Simulation summary

GaBi₃O₆ (space group #36) by r²SCANh → mean atomic volume 15.4 Å^3/atom
ordered Cs₀.₅Li₁.₅Te (space group #12) by r²SCAN → ΔH_f -1.21 eV/atom
Sb₂OSeS (space group #12) by r²SCAN+rVV10 → ΔH_f -0.69 eV/atom
Ti6CSe2 (space group C2/m) by r²SCAN, for the best-conducting or the mean polarisation (remark: above a zero of ε1 at 1.22 eV that is too damped to count) → energy of the lowest-lying plasmon mode for the most conducting or the mean polarization 20.40 eV